Computed values

Q: What does DFT (PBEsol) give for the band of the Si-H stretch of SiH bonded to three Si (one mode per cell) at the reacting site before the step Si-H* + Si(nPr)(OMe)3 → Si-Si(nPr)(OMe)2* + MeOH on H-passivated Si(100)-2×1 surface made up of H–Si–Si–H dimers (1.2 nm² cell) (remark: not checked against measurements)?
A: The per-cell infrared absorption intensity for light polarized normal to the surface is 13 km/mol.

Task: estimate the rev-vdW-DF2 result for the band of the O-H stretch of OH bonded to Hf (one mode per cell) at the reacting site after the step Hf-O-H* + ZrCl4 → Hf-O-ZrCl3* + HCl (earlier: HfCl4 binds at O-H and loses Cl as HCl, then H2O replaces the grafted group's Cl with OH, releasing HCl (three times)) on α-cristobalite SiO2(101) with 4.9 single silanols per nm² (1.6 nm² cell) (remark: not checked against measurements; the product may have lower forms).
Answer: per-cell infrared absorption intensity for light polarized normal to the surface 31 km/mol